Computed values

Calculations on CaIn(BO<sub>3</sub>)<sub>2</sub> (space group R-3, no. 148) with r2SCAN yield an average spin moment m<sub>s</sub> per O site including the moments it induces of 0.17 μ_B.